Task: estimate the r2SCAN+rVV10 result for AgSn2TeSe2 [Cmc21].
Answer: V/N 28.2 Å³/atom

Q: What does DFT (r2SCAN) give for the palladium rhodium telluride PdRh2Te2 [Ibam, #72]?
A: The V/N is 18.7 Å³/atom.

Task: estimate the DFT (r2SCAN) result for BaSr4Au [C2/c].
Answer: V/N 51.1 Å³/atom

Q: What does r2SCAN+rVV10 give for the bismuth palladium scandium selenide BiPdScSe3 [P21/m, #11]?
A: The V/N is 22.8 Å³/atom.

Q: What does DFT (r2SCAN) give for LaSc2Ni9 intermetallic [P63/mmc, #194]?
A: The V/N is 13.6 Å³/atom.

Q: What does DFT (r2SCAN) give for NaTeO2Cl [P21/m, #11]?
A: The V/N is 18.3 Å³/atom.

Q: What does r2SCAN+rVV10 give for Tl4AtCl3 [Cmmm, #65]?
A: The V/N is 35.1 Å³/atom.

Task: estimate the DFT (r2SCAN) result for Y3RhIr2ZnIn2 [Amm2].
Answer: V/N 20.4 Å³/atom

Task: estimate the r2SCAN+rVV10 result for Cs2TiTe2Se [P-1, #2].
Answer: V/N 43.2 Å³/atom

Q: What does DFT (r2SCAN) give for the potassium sodium rhenium oxide K3NaRe2O9 [P63/mmc, #194]?
A: The V/N is 14.9 Å³/atom.

Task: estimate the DFT (r2SCAN) result for TaCo4Al3 [I4/mmm].
Answer: V/N 12.2 Å³/atom

Q: What does r2SCAN+rVV10 give for Rb2Al2P2S9 [Pmn21, #31]?
A: The V/N is 26.8 Å³/atom.